Simulation summary

When Zr6TiSb2 in P-62m is calculated with DFT-r2SCAN, the G is 51.9 GPa, the Young's modulus is 134 GPa, the ν is 0.29, the density ρ is 6.91 g/cc, the incompressibility K is 103 GPa and the elastic anisotropy index Aᵁ is 0.49.
When Pa$_2$CaBa$_3$N$_6$ in C2/m, monoclinic is calculated with DFT-r2SCAN, the effective hole mass along a direction 3° from the a axis is 0.44 m0, the b-axis hole mass m$_h$,b is 4.4 m0 and the m$_h$ at 3° to the (001) plane normal is 6.6 m0.